r²SCAN predicts that a near-interface Si vacancy in Si4O5N2/Si(001) (at a depth of 3.4 Å in the Si from interface 1) (remark: one site in one model; shallow levels aren't counted; a nearby site is lower; a lower state of another sort isn't counted; a broken-symmetry spin state) has a stable charge state at the Si VBM of 0.00 e and a defect charge state with the Fermi level at the Si conduction band edge of -1 e.
r²SCAN predicts that interstitial H near the interface of SiO2 on Si(001) (0.5 Å into the Si from interface 1, bonded to 1 O at charge +1, bonded to 1 Si at charge -1) (remark: one site in one model; shallow levels aren't counted; its depth differs with its charge) has a stable charge state at the Si VBM of 1 e and a defect charge state with the Fermi level at the Si conduction band edge of -1 e.
HSE06 gives P on Si's site with added H near the interface of HfO2/SiO2 on Si(001) (at a depth of 7.2 Å in Si, measured from interface 1 between its upper (001) face and SiO2) (remark: one site in one model; shallow levels aren't counted; the passivant doesn't stay bonded at the defect) a stable charge state at the Si VBM of 2 e and a defect charge state with the Fermi level at the Si conduction band edge of 0.00 e.
TASK predicts that Si3N4/Si(111) interface with a nearby nitrogen vacancy (d = 3.2 Å from interface 1 into a-Si3N4, local coordination 3 × Si) (remark: one site in one model; shallow levels aren't counted) has a stable charge state at the Si VBM of 1 e and a defect charge state with the Fermi level at the Si conduction band edge of -1 e.